Simulation summary

Crystal & Symmetry & Method & V/N [A^3/atom] \\
\hline
Ir$_3$PdGeSi$_3$ & Pm, monoclinic & DFT (LDA) & 14 \\